{"formula": "Ba3SrO3", "sg": "R3m", "xc": "WC", "remark": "doubtful: it includes the strain energy of another functional's geometry", "energy of mixing ΔE_mix (reference states: Ba4O3 and Sr4O3, both in space group P-43m) [meV per atom]": 5.275}